First-principles data

According to B3PW91, GaNa4Br5 (space group C2/m) has a theoretical smallest direct gap of 4.910 eV.
At the HSE level, Mg4CaSrO6 (space group C2/m) (+1% biaxial strain in the (001) plane) shows a theoretical smallest direct gap of 4.895 eV, an elastic strain energy of 1.908 meV per atom and a half-trace of the in-plane stress tensor (compression negative) of 2.787 GPa.